BiGaAlAs₃ (space group C222₁) by MACE-MPA-0 (machine-learned potential) → volume 27.3 A^3/atom
GeHf₃C₃Sn (space group Pmm2) by rVV10 → volume 19.0 A^3/atom